Calculated properties

Formula & Theory & Remark & Trans-sheet penetration energy barrier measured from the deepest adsorption or binding site [eV] \\
\hline
Ru single atom on a free-standing 1H-WSe₂ monolayer with a single O-for-Se substitution in the top Se layer & rev-vdW-DF2 on r2SCAN+rVV10 geometries & not checked against measurements; assumes that the spin changes freely; a lower state that displaces an atom of the sheet isn't counted & 1.85 \\